Relaxed structures from a DFT study of an O vacancy near the interface of Al2O3 on As-terminated In0.5Ga0.5As(001)

They can include metastable forms and reference structures, such as a clean host or a free molecule. Learned potentials proposed many of the starting structures, and made any amorphous part.

A periodic cell (Al116As112Ga48H8In48O161, charge +2), relaxed in HSE06:
493
Lattice="11.849 11.7451 0 -11.849 11.7451 0 -0.5169 -0.4714 31.2563" pbc="T T T"
As 4.233 4.729 0.212
As 0.908 12.47 0.163
As 7.919 13.807 0.248
As 4.135 16.464 0.189
As -3.753 19.47 0.249
As 0.647 6.455 0.308
As -3.777 7.787 0.311
As -10.956 12.368 0.258
As -3.89 13.816 0.256
As -1.227 16.549 0.362
H 5.242 17.486 0.395
As -1.186 4.714 0.491
H 5.342 5.737 0.467
As 3.396 9.279 0.521
As 0.639 18.221 0.475
As -8.436 9.279 0.639
As 9.587 9.672 0.633
As -2.24 9.694 0.676
In 5.728 8.694 1.514
In -0.069 14.478 1.54
In 0.01 2.631 1.643
In -6.132 8.729 1.628
Ga -9.203 11.406 1.646
Ga 2.602 11.402 1.555
In -6.146 14.683 1.7
In 5.674 14.66 1.67
Ga 2.607 5.704 1.809
Ga -2.93 5.914 1.84
In -0.139 8.5 1.825
Ga -3.332 11.749 1.769
Ga 8.517 11.712 1.762
Ga -2.865 17.647 1.844
Ga 2.6 17.447 1.891
In -0.17 20.324 1.877
As -7.743 13.026 3.01
As 4.07 13.01 2.974
As -4.504 4.371 3.103
As 4.144 7.179 3.147
As -1.765 13.124 3.116
As 10.063 13.095 3.135
As -4.472 16.13 3.119
As 7.2 10.142 3.176
As -4.611 10.166 3.216
As 4.157 18.902 3.208
As 1.428 4.121 3.268
As 1.357 10.074 3.259
As 1.395 15.834 3.272
As 1.37 21.829 3.325
As -1.72 7.228 3.469
As -1.734 19.005 3.494
In -0.268 11.581 4.646
In 5.626 11.649 4.619
Ga -3.163 14.562 4.601
Ga 8.672 14.555 4.6
In 5.692 5.713 4.662
Ga 2.785 8.621 4.669
In 11.575 11.581 4.689
In -6.207 11.651 4.658
Ga 2.824 14.435 4.664
Ga -9.007 14.452 4.676
In 5.701 17.436 4.704
Ga 2.781 20.349 4.714
In -0.141 5.613 4.768
Ga -3.202 8.712 4.754
Ga 8.619 8.725 4.752
In -0.147 17.368 4.757
As 4.108 10.14 6.13
As -10.442 13.02 6.122
As 1.401 13 6.115
As -4.539 13.086 6.086
As 7.291 13.076 6.073
As -1.832 4.214 6.162
As 4.164 4.199 6.151
As -4.573 7.199 6.159
As 1.432 7.159 6.16
As 7.257 7.203 6.152
As -7.735 10.138 6.15
As -1.816 10.154 6.187
As 10.01 10.153 6.201
As 4.151 15.918 6.156
As -1.828 15.968 6.166
As 1.421 18.889 6.182
In -0.183 2.756 7.6
Ga -3.184 5.735 7.619
Ga 2.78 5.685 7.608
In -0.194 8.638 7.611
In -6.14 8.683 7.641
In 5.699 8.689 7.633
Ga -9.099 11.575 7.642
Ga -3.188 11.632 7.608
Ga 2.748 11.566 7.635
Ga 8.648 11.636 7.612
In -6.095 14.509 7.643
In -0.182 14.498 7.589
In 5.747 14.494 7.646
Ga 2.777 17.415 7.616
Ga -3.192 17.485 7.611
In -0.207 20.381 7.617
As 1.392 4.248 9.073
As -4.539 4.267 9.098
As -1.812 7.195 9.092
As 4.121 7.17 9.068
As -10.463 10.104 9.1
As 1.391 10.101 9.104
As -4.531 10.159 9.089
As 7.308 10.158 9.09
As -7.711 13.048 9.104
As 4.133 13.033 9.107
As -1.795 13.063 9.067
As 10.048 13.064 9.069
As -4.537 16.019 9.102
As 1.39 15.978 9.077
As -1.822 18.938 9.095
As 4.121 18.908 9.066
Ga -3.14 2.805 10.533
Ga 2.769 2.798 10.548
In -0.231 5.694 10.547
In -0.205 11.599 10.545
In 11.638 11.596 10.546
Ga -3.137 14.55 10.53
In -0.235 17.434 10.543
In 5.69 5.728 10.574
Ga 2.758 8.604 10.557
Ga -3.166 8.697 10.569
Ga 8.677 8.697 10.571
In -6.107 11.599 10.6
In 5.74 11.594 10.607
Ga 2.768 14.529 10.551
In 5.688 17.467 10.571
Ga 2.755 20.347 10.55
As -4.567 7.215 12.006
As 1.353 7.153 12.02
As -7.684 10.047 11.995
As 4.169 10.042 12.007
As -1.779 10.162 12.049
As -10.482 13.111 11.99
As -4.501 13.134 12.025
As 1.372 13.102 12.003
As 7.348 13.131 12.026
As 1.35 18.893 12.013
As -4.564 18.957 12.018
As -1.781 4.205 12.053
As 4.116 4.248 12.07
As 10.067 10.156 12.052
As -1.776 15.943 12.055
As 4.117 15.981 12.064
Ga -9.073 11.584 13.316
Ga 2.785 11.579 13.33
Ga -3.208 5.708 13.404
Ga -3.198 17.448 13.411
Ga 2.668 5.673 13.514
In -0.19 8.659 13.506
Ga -3.099 11.72 13.49
Ga 8.751 11.719 13.491
Ga 2.667 17.403 13.502
In -0.194 20.393 13.508
In -0.17 2.785 13.596
In -6.116 8.634 13.588
In 5.739 8.633 13.6
In -0.166 14.527 13.604
In -6.071 14.576 13.554
In 5.781 14.575 13.555
As -10.44 10.247 14.834
As -7.729 12.997 14.807
As 4.135 12.989 14.816
As -1.893 7.154 14.859
As 1.419 10.238 14.851
As -4.463 10.266 14.888
As 7.401 10.255 14.896
As -1.873 18.872 14.878
As 3.997 18.867 14.946
As 4.002 7.132 14.973
As -1.713 1.334 15.142
As -4.551 4.416 15.053
As -1.712 13.073 15.148
As -4.542 16.149 15.058
As 1.379 4.236 15.152
As 1.394 15.965 15.157
Ga -3.085 8.781 16.302
Ga 8.791 8.772 16.304
Ga -9.018 8.861 16.292
Ga 2.843 8.872 16.334
Ga -3.139 2.938 16.441
In -6.237 11.542 16.365
In 5.642 11.548 16.373
Ga -9.09 14.257 16.44
In -0.338 5.798 16.451
Ga 2.784 14.249 16.455
Ga -3.14 14.666 16.455
In -0.308 17.52 16.481
In 5.526 5.715 16.573
In -11.946 11.513 16.628
In -0.087 11.515 16.635
In 5.505 17.462 16.575
As -5.301 7.992 17.49
As 0.71 7.989 17.512
As 6.578 7.979 17.507
As 0.73 19.724 17.504
H -3.425 12.069 17.732
H 8.443 12.089 17.723
As 7.336 13.125 17.75
As -9.751 12.326 17.843
As 2.126 12.294 17.836
As -4.529 13.11 17.754
As -7.27 15.234 17.764
As 4.582 15.245 17.788
As -1.236 9.471 17.919
As -7.185 9.61 17.87
As 4.711 9.617 17.905
As -1.214 21.206 17.92
As -1.841 4.529 18.239
As -1.809 16.222 18.258
H 0.998 7.638 18.964
H 1.049 19.428 18.955
Al 3.042 4.006 19.427
Al 3.022 15.718 19.454
O -2.25 11.538 19.744
O 9.628 11.549 19.722
O 1.471 4.744 19.829
O -4.992 5.934 19.794
O 1.421 16.416 19.771
O -4.87 17.65 19.793
Al -0.135 3.843 19.886
Al -3.238 5.748 19.923
Al -4.966 7.884 19.874
Al 7.013 7.864 19.873
Al -0.127 15.469 19.887
O 0.025 2.041 20.049
O 0.044 13.676 20.04
Al -3.121 17.472 19.968
Al -10.257 12.86 20.143
O 6.989 9.634 20.171
O -4.922 9.657 20.175
Al 1.63 12.772 20.153
Al -4.366 13.52 20.167
Al 7.498 13.519 20.166
O -7.34 12.147 20.312
O 4.526 12.145 20.348
O -3.109 7.528 20.354
O -3.006 19.254 20.383
Al -1.433 1.093 20.486
O -2.687 2.375 20.512
O 3.924 5.213 20.511
Al -3.539 10.717 20.496
Al 8.362 10.707 20.498
Al 5.644 10.849 20.529
Al -1.446 12.815 20.51
O -2.699 14.099 20.547
Al -6.241 10.861 20.602
O 3.828 16.945 20.559
Al -7.311 13.764 20.725
O -9.073 14.319 20.718
O 2.777 14.275 20.709
O -5.714 14.592 20.702
O 6.154 14.577 20.709
Al 5.586 5.741 20.83
Al 4.551 13.768 20.753
Al -6.369 5.782 20.871
O 7.138 11.938 20.902
O -4.737 11.955 20.935
Al 2.141 17.623 21.037
Al 2.296 5.861 21.097
O -6.396 7.549 21.082
O 5.567 7.509 21.078
O 2.725 7.64 21.206
O 1.264 11.575 21.385
O -10.653 11.764 21.441
O 2.638 19.304 21.399
O -0.682 4.072 21.562
O -3.128 5.013 21.554
Al -2.078 8.301 21.596
O -0.343 8.961 21.612
O -0.662 15.598 21.622
O -3.049 16.738 21.613
O 0.395 18.167 21.597
Al -1.976 20.04 21.653
O -0.281 20.692 21.838
O 0.595 6.377 21.866
Al 1.103 7.997 21.884
Al 4.264 8.348 21.903
O -2.739 9.925 21.869
O 9.149 9.915 21.872
Al -2.47 3.411 21.96
Al -7.704 8.353 22.002
O -7.117 10.073 22.009
O 4.764 10.071 21.984
Al -2.497 15.098 22.032
O -1.313 0.712 22.252
O -1.287 12.473 22.284
O -5.593 5.172 22.396
Al 0.545 10.424 22.407
Al -11.189 10.454 22.417
O -5.558 16.894 22.394
Al 1.093 19.637 22.378
O -7.379 14.399 22.51
O 4.48 14.46 22.503
Al -5.64 15.097 22.461
Al 6.242 15.116 22.461
O 2.018 16.56 22.501
O 2.308 4.896 22.581
Al 0.22 16.765 22.63
Al 2.789 3.233 22.68
O -4.036 14.327 22.665
O 7.854 14.357 22.658
Al 2.76 14.99 22.689
Al 0.444 4.799 22.773
Al -3.912 5.933 22.887
O -2.569 7.226 22.946
Al -3.886 17.674 22.911
O -9.904 9.429 23.039
O -2.562 18.962 22.978
O 1.677 9.152 23.108
Al -0.36 1.858 23.224
O 1.101 2.889 23.18
Al -2.156 10.873 23.238
Al 9.749 10.895 23.215
Al -0.393 13.662 23.281
O 1.286 14.231 23.272
O -1.671 3 23.549
Al 4.878 11.079 23.528
O 4.076 7.764 23.635
Al -7.062 10.991 23.579
O -7.734 7.751 23.709
O -1.736 14.762 23.686
O -5.943 12.491 23.767
O 5.965 12.562 23.765
O -0.488 10.689 23.851
O -0.455 22.461 23.863
O -3.386 11.811 24.029
O 8.508 11.825 24.036
Al -4.377 13.267 24.034
O -8.324 12.283 24.129
O 3.604 12.321 24.089
Al 7.549 13.314 24.064
O 1.244 19.07 24.075
O -4.742 7.059 24.231
O 7.09 7.091 24.211
O -3.473 4.899 24.346
O -5.725 14.917 24.317
O 6.19 14.953 24.332
O -0.393 16.945 24.31
O -5.727 10.015 24.375
O 6.138 10.056 24.35
Al -7.183 13.671 24.435
Al 4.693 13.763 24.421
O -3.517 16.637 24.384
O -0.273 5.114 24.455
Al 2.716 8.718 24.479
O -2.828 9.484 24.486
O 9.038 9.48 24.518
O 3.202 3.249 24.628
Al -3.032 7.757 24.588
Al -9.262 8.583 24.556
O 3.259 15.087 24.593
Al -3.036 19.508 24.611
Al 5.395 7.21 24.714
O 0.294 1.322 24.772
Al -1.868 4.222 24.805
Al -6.444 7.206 24.767
O 3.777 10.052 24.802
O -8.076 9.989 24.855
Al -4.159 10.484 24.948
Al 7.721 10.506 24.943
O 0.037 13.166 24.935
Al -1.871 16.066 24.902
Al -5.108 4.702 25.112
Al -5.154 16.403 25.088
O 5.108 5.51 25.199
Al 1.567 14.191 25.161
Al 1.633 2.383 25.261
O 5.144 17.252 25.263
Al 0.827 17.863 25.311
Al -11.929 11.5 25.4
Al -0.115 11.52 25.374
Al 3.06 11.539 25.64
Al -8.813 11.448 25.697
Al 3.649 4.612 25.776
O 2.376 5.8 25.799
O -3.933 13.449 25.817
Al 3.625 16.398 25.786
O 1.389 10.781 25.872
O 7.95 13.454 25.882
O 2.487 17.67 25.922
O -2.274 18.761 25.942
Al 0.689 5.263 25.957
O -2.265 7.135 25.972
O 1.912 8.317 25.966
Al -6.533 9.848 25.994
Al 5.355 9.886 25.98
O -10.471 10.753 25.972
O 5.22 8.113 26.239
O -6.86 13.663 26.247
O 0.991 15.456 26.208
O -1.783 3.406 26.278
O -6.499 8.095 26.309
O -9.346 13.041 26.342
O 2.485 13.101 26.252
O 4.972 13.779 26.253
O 2.247 20.191 26.311
O 0.998 3.576 26.442
O -1.478 11.875 26.486
O -1.982 15.245 26.46
O -4.718 10.247 26.593
O 7.103 10.24 26.573
O 10.496 12.018 26.558
Al -2.319 13.475 26.615
O -5.052 15.866 26.736
Al -2.289 1.856 26.789
O -4.961 4.166 26.765
O 4.426 11.14 26.843
Al -5.277 14.099 26.77
Al 6.588 14.146 26.766
O -7.425 11.09 26.907
O 0.303 18.487 26.894
Al 2.185 7.069 27.245
Al 1.065 9.593 27.22
Al -1.26 19.335 27.224
O -0.712 21.044 27.223
O 0.444 6.389 27.324
O -0.758 9.312 27.317
Al 1.146 21.289 27.346
O 3.624 3.819 27.379
O 3.51 15.64 27.426
Al -1.801 7.866 27.455
Al -8.266 13.754 27.547
Al 3.521 13.835 27.51
Al 2.167 18.732 27.462
Al 1.128 15.437 27.944
Al -6.618 7.612 28.036
Al 5.165 7.6 27.988
Al -1.173 10.948 28.011
Al 10.672 10.885 27.976
O 3.755 6.495 28.099
Al -4.122 10.046 28.244
Al 7.703 10.029 28.235
O 3.864 18.276 28.233
Al 1.034 3.431 28.273
O -3.342 8.463 28.315
O 0.536 11.169 28.306
Al -2.138 15.493 28.336
Al -5.097 16.613 28.334
Al -5.073 4.857 28.379
O -5.206 6.612 28.429
O 6.545 6.594 28.372
O 8.399 8.474 28.365
O 1.932 8.551 28.381
O -11.335 11.053 28.436
O -2.439 13.709 28.388
O -4.916 13.781 28.429
O 6.9 13.801 28.432
O -2.471 2.023 28.587
O 9.053 11.158 28.635
Al 4.778 11.289 28.609
O 1.879 13.911 28.59
O 1.807 20.177 28.65
O 1.904 1.977 28.705
O 4.734 9.153 28.709
O -2.773 11.14 28.707
Al -7.06 11.195 28.67
O -0.467 15.887 28.659
O -3.389 16.7 28.735
O 1.703 17.075 28.669
O -0.564 4.065 28.762
O -1.624 6.756 28.843
O -7.095 9.135 28.798
O -1.497 18.534 28.813
Al 3.595 4.834 28.927
O 1.78 4.904 28.918
O -7.336 13.063 28.912
O 4.469 13.126 28.868
Al -0.037 5.795 29.027
O -5.264 11.153 29.023
O 6.559 11.191 28.983
Al 3.625 16.651 28.962
O -3.474 4.886 29.069
Al -3.396 18.623 29.092
Al -3.458 6.816 29.246
O 3.042 11.089 29.187
Al -3.82 12.58 29.226
Al 7.973 12.556 29.217
O -6.407 15.839 29.203
O 5.407 15.87 29.194
Al -2.194 3.655 29.341
O -8.798 10.995 29.258
Al 1.604 12.241 29.327
Al -0.061 17.52 29.31
Al -10.244 12.084 29.433
Al 3.105 9.322 29.495
Al -8.745 9.225 29.596
Al -6.144 14.107 29.715
Al 5.667 14.138 29.698
H -2.383 9.444 30.49
H 9.476 9.437 30.459

A periodic cell (Al116As112Ga48H8In48O161, charge +1, net moment 1 μB), relaxed in HSE06:
493
Lattice="11.849 11.7451 0 -11.849 11.7451 0 -0.5169 -0.4714 31.2563" pbc="T T T"
As 4.222 4.728 0.209
As 0.911 12.478 0.19
As -3.904 13.805 0.239
As 4.132 16.466 0.201
As 0.647 6.451 0.292
As -3.775 7.782 0.308
As -10.94 12.383 0.251
As 7.913 13.805 0.272
As -3.752 19.462 0.264
As -1.221 16.56 0.376
H 5.24 17.488 0.405
As -1.185 4.711 0.471
H 5.327 5.743 0.452
As 0.644 18.227 0.484
As -8.426 9.29 0.636
As 3.403 9.293 0.559
As 9.583 9.666 0.645
As -2.237 9.691 0.671
In 5.736 8.691 1.526
In 0.01 2.637 1.635
In -6.122 8.73 1.62
Ga -9.194 11.418 1.64
Ga 2.608 11.417 1.577
In -0.066 14.488 1.551
In -6.142 14.692 1.686
In 5.672 14.665 1.676
Ga 2.601 5.706 1.804
Ga -2.923 5.91 1.832
In -0.128 8.5 1.812
Ga -3.333 11.749 1.757
Ga 8.514 11.712 1.768
Ga 2.603 17.452 1.9
Ga -2.861 17.651 1.859
In -0.168 20.33 1.883
As -7.734 13.035 3.007
As 4.075 13.019 2.99
As -4.502 4.377 3.104
As -1.77 13.127 3.113
As 10.067 13.097 3.133
As -4.472 16.13 3.121
As 4.143 7.175 3.15
As 7.204 10.143 3.187
As -4.607 10.169 3.212
As 4.162 18.911 3.207
As 1.427 4.123 3.267
As 1.353 10.075 3.265
As 1.397 15.842 3.284
As 1.376 21.838 3.32
As -1.714 7.231 3.46
As -1.727 19.01 3.505
In -0.272 11.585 4.645
In 5.631 11.651 4.628
Ga -3.163 14.562 4.601
Ga 8.675 14.559 4.597
In 5.693 5.713 4.664
Ga 2.785 8.621 4.668
Ga -3.197 8.714 4.747
In 11.58 11.585 4.687
In -6.203 11.656 4.653
Ga 2.827 14.442 4.673
Ga -9.004 14.456 4.672
In 5.705 17.443 4.703
Ga 2.785 20.357 4.711
In -0.14 5.618 4.764
Ga 8.623 8.73 4.76
In -0.144 17.373 4.767
As -7.73 10.144 6.147
As 4.108 10.142 6.131
As -10.438 13.024 6.119
As 1.401 13.003 6.115
As -4.538 13.088 6.088
As 7.297 13.082 6.075
As -1.83 4.219 6.16
As 4.165 4.2 6.152
As -4.569 7.205 6.157
As 1.433 7.161 6.16
As 7.259 7.206 6.154
As -1.817 10.156 6.186
As 10.016 10.16 6.203
As 4.157 15.926 6.159
As -1.828 15.969 6.167
As 1.428 18.898 6.184
In -0.179 2.761 7.595
Ga -3.181 5.739 7.617
Ga 2.781 5.687 7.608
In -0.193 8.641 7.61
In -6.136 8.689 7.638
In 5.7 8.692 7.633
Ga -9.095 11.58 7.64
Ga -3.187 11.633 7.608
Ga 2.749 11.57 7.635
Ga 8.654 11.643 7.613
In -6.094 14.511 7.644
In -0.18 14.501 7.59
In 5.752 14.501 7.647
Ga 2.783 17.423 7.617
Ga -3.191 17.487 7.612
In -0.202 20.388 7.618
As -4.535 4.273 9.098
As 1.393 4.25 9.071
As -1.81 7.199 9.09
As 4.122 7.173 9.066
As -10.459 10.111 9.1
As 1.391 10.105 9.103
As -4.529 10.162 9.089
As 7.311 10.163 9.086
As -7.71 13.05 9.104
As 4.135 13.039 9.104
As -1.792 13.065 9.066
As 10.054 13.071 9.067
As -4.536 16.022 9.101
As 1.393 15.985 9.073
As -1.819 18.943 9.092
As 4.128 18.915 9.065
Ga -3.134 2.811 10.531
Ga 2.77 2.799 10.547
In -0.23 5.696 10.545
In -0.203 11.601 10.548
In 11.642 11.603 10.547
Ga 2.771 14.538 10.548
Ga -3.135 14.552 10.528
In -0.232 17.439 10.54
Ga 2.761 20.355 10.549
In 5.69 5.731 10.574
Ga 2.759 8.608 10.555
Ga -3.164 8.7 10.571
Ga 8.679 8.702 10.569
In -6.103 11.603 10.6
In 5.743 11.6 10.604
In 5.694 17.473 10.574
As 1.369 1.371 11.993
As -4.56 7.216 12.01
As 1.354 7.154 12.014
As 4.171 10.048 12
As -7.678 10.052 11.995
As -1.778 10.163 12.05
As 10.068 10.164 12.047
As -4.497 13.137 12.022
As 1.373 13.111 11.997
As 7.354 13.136 12.019
As -1.776 15.949 12.048
As 1.355 18.9 12.005
As -4.563 18.963 12.011
As -1.777 4.208 12.052
As 4.117 4.246 12.064
As 4.122 15.987 12.061
Ga -9.067 11.589 13.317
Ga 2.787 11.587 13.322
Ga -3.2 5.709 13.413
Ga -3.199 17.453 13.406
Ga 2.668 5.669 13.507
In -0.191 8.655 13.505
Ga -3.096 11.724 13.493
Ga 8.752 11.725 13.494
Ga 2.671 17.414 13.498
In -0.19 20.401 13.499
In -0.17 2.789 13.602
In -6.108 8.64 13.59
In 5.741 8.639 13.596
In -0.168 14.533 13.6
In -6.066 14.579 13.551
In 5.791 14.581 13.55
As -10.435 10.247 14.827
As 1.419 10.242 14.831
As -7.72 13 14.804
As 4.144 12.998 14.801
As -1.883 7.149 14.868
As -4.455 10.267 14.891
As 7.396 10.266 14.895
As -1.877 18.888 14.863
As 4.005 18.874 14.943
As 4.004 7.13 14.951
As -1.717 1.339 15.146
As -4.543 4.413 15.057
As -1.715 13.084 15.145
As 1.387 15.984 15.143
As -4.544 16.158 15.051
As 1.38 4.24 15.151
Ga -3.074 8.783 16.308
Ga 8.783 8.778 16.301
Ga -9.007 8.868 16.291
Ga 2.841 8.867 16.304
In -6.231 11.547 16.368
In 5.628 11.551 16.379
Ga -9.077 14.268 16.438
Ga 2.789 14.274 16.427
Ga -3.141 2.937 16.466
In -0.33 5.795 16.475
Ga -3.146 14.681 16.459
In -0.318 17.54 16.47
In 5.519 5.723 16.57
In -11.94 11.517 16.622
In -0.083 11.52 16.618
In 5.516 17.472 16.572
As -5.282 7.989 17.505
As 0.727 7.989 17.501
As 6.576 7.982 17.502
As 0.734 19.734 17.497
H -3.423 12.081 17.727
H 8.44 12.077 17.733
As -9.738 12.324 17.818
As 2.135 12.321 17.789
As -4.53 13.117 17.753
As 7.332 13.113 17.766
As -7.268 15.255 17.764
As 4.584 15.262 17.769
As -1.215 9.476 17.914
As -7.17 9.607 17.87
As 4.69 9.603 17.877
As -1.214 21.212 17.913
As -1.841 16.266 18.244
As -1.841 4.516 18.253
H 1.046 19.43 18.947
H 1.035 7.681 18.952
Al 3.033 3.996 19.437
Al 3.027 15.73 19.442
O -2.237 11.548 19.73
O 9.629 11.528 19.739
O 1.445 4.716 19.763
O -4.962 5.928 19.814
O 1.426 16.437 19.754
O -4.925 17.664 19.808
Al -0.135 3.806 19.892
Al -4.929 7.874 19.895
Al 6.963 7.874 19.884
Al -0.146 15.52 19.862
O 0.02 2.01 20.029
Al -3.208 5.741 19.954
O 0.014 13.734 19.959
Al -3.173 17.484 19.967
Al -10.265 12.827 20.12
Al 1.591 12.831 20.076
O -4.9 9.648 20.178
O 6.971 9.646 20.173
Al -4.371 13.517 20.172
Al 7.495 13.508 20.188
O -7.323 12.131 20.319
O 4.553 12.139 20.313
O -3.07 7.516 20.384
O -3.044 19.261 20.395
Al -1.424 1.066 20.507
O -2.685 2.352 20.526
O 3.863 5.208 20.549
Al -3.509 10.706 20.493
Al 8.359 10.697 20.518
Al -1.439 12.837 20.487
O -2.709 14.116 20.518
Al -6.216 10.852 20.611
Al 5.658 10.859 20.598
O 3.839 16.943 20.558
Al -7.325 13.748 20.742
Al 4.54 13.754 20.747
O -9.083 14.293 20.682
O 2.775 14.28 20.673
O -5.73 14.575 20.701
O 6.144 14.569 20.712
Al -6.354 5.773 20.874
Al 5.524 5.769 20.851
O -4.715 11.943 20.933
O 7.152 11.936 20.948
Al 2.184 5.885 21.045
Al 2.149 17.62 21.039
O -6.379 7.539 21.086
O 5.51 7.536 21.07
O 2.677 7.599 21.336
O 1.165 11.664 21.287
O -10.682 11.674 21.352
O 2.647 19.299 21.407
O -0.667 3.995 21.595
O -3.107 4.991 21.582
O 0.447 6.424 21.637
Al -2.002 8.283 21.63
O -0.673 15.62 21.598
O -3.074 16.74 21.603
O 0.406 18.162 21.592
Al -1.992 20.027 21.663
O -0.296 8.94 21.782
Al 4.206 8.355 21.947
O -2.703 9.912 21.855
O 9.14 9.902 21.892
O -0.296 20.668 21.859
Al -2.481 3.372 21.983
Al -7.688 8.341 22.003
O -7.104 10.06 22.008
O 4.769 10.076 22.01
Al -2.501 15.1 22.012
O -1.313 0.703 22.276
Al 1.118 7.925 22.288
Al 0.604 10.461 22.349
O -1.325 12.527 22.265
O -5.59 5.154 22.402
Al -11.203 10.433 22.412
O -5.581 16.904 22.394
Al 1.094 19.624 22.389
O 2.075 4.831 22.512
O -7.407 14.425 22.497
O 4.461 14.429 22.499
Al -5.652 15.104 22.452
Al 6.225 15.097 22.467
O 2.014 16.54 22.492
O -4.042 14.333 22.644
Al 0.215 16.762 22.623
Al 2.743 3.232 22.679
Al 0.276 5.029 22.705
O 7.835 14.33 22.668
Al 2.75 14.972 22.697
Al -3.907 5.923 22.905
Al -3.903 17.673 22.91
O -2.538 7.193 22.964
O 1.877 9.431 23.039
O -2.559 18.946 22.985
O -9.919 9.416 23.052
Al -2.126 10.882 23.211
Al 9.744 10.878 23.238
Al -0.381 1.83 23.296
O 1.249 2.537 23.274
Al -0.411 13.658 23.295
O 1.277 14.209 23.283
O -1.691 2.988 23.574
Al -7.055 10.995 23.569
Al 4.848 11.032 23.574
O -7.723 7.739 23.709
O 4.122 7.776 23.668
O -5.948 12.509 23.726
O -1.741 14.781 23.67
O -0.453 10.766 23.813
O 5.943 12.529 23.783
O -0.449 22.47 23.877
O -3.38 11.804 24.003
Al -4.374 13.26 24.004
O 8.496 11.801 24.051
O -8.309 12.268 24.116
O 3.584 12.29 24.112
Al 7.524 13.28 24.071
O 1.261 19.038 24.079
O -4.732 7.083 24.205
O 7.101 7.091 24.221
O -5.726 14.921 24.306
O 6.165 14.926 24.332
O -0.389 16.937 24.305
O -3.498 4.884 24.369
O -0.326 5.12 24.434
O -5.719 10.035 24.371
O 6.134 10.032 24.386
Al -7.197 13.688 24.413
Al 4.675 13.728 24.434
O -3.527 16.635 24.38
Al 2.655 8.668 24.468
O -2.8 9.486 24.478
O 9.041 9.465 24.544
O 3.227 3.297 24.614
Al -3.015 7.76 24.584
Al -9.256 8.566 24.556
O 3.256 15.076 24.596
Al -3.033 19.49 24.619
Al 5.41 7.225 24.744
Al -1.895 4.198 24.837
Al -6.427 7.196 24.762
O -8.076 9.976 24.846
O 0.105 1.37 24.934
O 3.771 10.009 24.863
Al -4.139 10.48 24.937
Al -1.879 16.076 24.891
Al 7.715 10.486 24.976
O -0.005 13.206 24.974
Al -5.12 4.656 25.125
Al -5.16 16.4 25.088
Al 1.596 2.368 25.176
O 5.122 5.52 25.223
Al 1.557 14.192 25.172
O 5.157 17.243 25.267
Al 0.847 17.82 25.316
Al -11.972 11.489 25.444
Al -0.117 11.534 25.365
Al -8.822 11.443 25.675
Al 3.038 11.507 25.661
Al 3.65 4.625 25.775
O 2.403 5.837 25.826
O -3.93 13.442 25.792
Al 3.635 16.384 25.792
Al 0.711 5.312 25.899
O 1.361 10.798 25.914
O 7.927 13.425 25.891
O 2.513 17.67 25.929
O -2.267 18.731 25.945
O -2.287 7.129 25.985
Al -6.53 9.847 25.98
Al 5.329 9.873 26.01
O -10.485 10.759 25.981
O 1.947 8.373 26.055
O -6.862 13.657 26.228
O 1.004 15.484 26.207
O -1.831 3.386 26.312
O -6.493 8.091 26.303
O 5.257 8.101 26.287
O -9.355 13.053 26.279
O 2.473 13.098 26.256
O 4.96 13.762 26.266
O 2.24 20.19 26.312
O 1.004 3.612 26.375
O -1.981 15.244 26.445
O -1.491 11.855 26.479
O -4.707 10.238 26.582
O 7.095 10.249 26.607
O 10.415 11.934 26.598
Al -2.312 13.466 26.588
Al -5.277 14.088 26.745
O -5.045 15.853 26.734
Al -2.304 1.813 26.793
O -4.981 4.132 26.78
Al 6.575 14.111 26.788
O -7.43 11.088 26.89
O 4.414 11.142 26.878
O 0.317 18.458 26.895
Al -1.244 19.299 27.221
O -0.714 21.01 27.245
O 0.43 6.394 27.304
Al 2.183 7.078 27.279
O -0.764 9.302 27.335
Al 1.065 9.585 27.251
Al 1.14 21.285 27.349
O 3.623 3.817 27.376
O 3.512 15.628 27.434
Al -1.799 7.857 27.459
Al -8.28 13.752 27.503
Al 3.513 13.819 27.517
Al 2.17 18.731 27.459
Al 1.126 15.433 27.948
Al -6.62 7.605 28.028
Al 5.168 7.592 28.021
Al 10.642 10.836 28.016
Al -1.183 10.939 28.006
O 3.754 6.497 28.139
Al 1.029 3.437 28.199
Al -4.127 10.037 28.238
O 3.862 18.271 28.239
O -3.348 8.454 28.323
Al 7.68 10.018 28.269
O 0.514 11.167 28.342
Al -2.141 15.484 28.31
Al -5.101 16.591 28.336
Al -5.083 4.842 28.384
O -5.213 6.599 28.425
O 6.544 6.572 28.406
O 8.371 8.462 28.393
O -11.357 11.038 28.444
O -2.447 13.702 28.364
O -4.927 13.762 28.406
O 1.888 8.532 28.456
O 6.889 13.78 28.456
O -2.483 1.995 28.597
O 1.881 1.971 28.649
Al 4.761 11.278 28.637
O 1.866 13.905 28.595
O -0.566 4.054 28.736
O 4.717 9.143 28.743
O -2.781 11.132 28.708
O 9.037 11.124 28.708
Al -7.071 11.193 28.65
O -0.474 15.874 28.659
O -3.391 16.68 28.738
O 1.703 17.058 28.686
O 1.804 20.168 28.651
O -1.631 6.74 28.843
O -7.102 9.129 28.788
O -1.501 18.516 28.814
Al 3.584 4.825 28.922
O 1.767 4.899 28.892
O -7.358 13.058 28.884
O 4.451 13.121 28.89
Al -0.039 5.782 29.001
O -5.276 11.145 29.009
O 6.539 11.182 29.021
Al 3.619 16.644 28.967
O -3.48 4.872 29.064
Al -3.409 18.604 29.097
Al -3.463 6.804 29.238
O -8.813 10.989 29.236
O 3.023 11.08 29.214
Al 7.965 12.539 29.247
Al -3.825 12.573 29.205
O -6.412 15.82 29.205
O 5.401 15.862 29.211
Al -2.194 3.643 29.309
Al 1.589 12.236 29.342
Al -0.067 17.503 29.321
Al -10.255 12.089 29.406
Al 3.086 9.311 29.526
Al -8.748 9.223 29.588
Al -6.157 14.086 29.687
Al 5.654 14.128 29.712
H -2.386 9.439 30.484
H -2.378 21.165 30.47
